First-principles data

Q: What does PBEsol on HSE06 geometries give for the point defect P_{O} in IGZO (InGaZnO4) (No. 10) (Ga and Zn ordered in rows, charge 0, spin 1/2, on the O site with 2 Ga and 2 Zn at a mean 2.03 Å, about Cs symmetry, nucleus: In with 6 O at 2.13 to 2.24 Å, 3.44 Å from the atom with the most spin) (remark: this charge is never the stable one; the isotropic part lacks core polarization)?
A: The Fermi contact hyperfine parameter a of ¹¹⁵In is -21.7 MHz and the ¹¹⁵In dipolar hyperfine coupling T (A∥ = A_iso + 2T) is -0.20 MHz.